Simulation summary

[r²SCAN shifted to the HSE06 gap+SOC] Rb₂CsAt₃ in #164: onset of direct absorption at 1 per μm = 3.19 eV, computed onset above band gap = 0.02 eV, onset of direct absorption at 10 per μm = 4.31 eV, direct absorption at 589 nm = 0.00 per μm, efficiency of an ideal solar cell 0.5 μm thick by direct absorption = 2.8 %
[DFT-r2SCAN] AgRuO4F in C2/m: mean Bader charge (Ag) = 1.07 e, mean Bader charge (Ru) = 2.36 e, mean Bader charge (O) = -0.68 e, mean Bader charge (F) = -0.69 e
[DFT-r2SCAN] SrCu5P2 in Immm: shear modulus = 49.3 GPa, Young's modulus = 128 GPa, Poisson ratio = 0.30, density = 6.48 g/cm³, hydrostatic bulk modulus = 105 GPa, universal anisotropy index = 1.0
[DFT-r2SCAN] ScHf2Rh4Zn in R-3m: mean Bader charge (Sc) = 1.59 e, mean Bader charge (Hf) = 1.69 e, mean Bader charge (Rh) = -1.30 e, mean Bader charge (Zn) = 0.22 e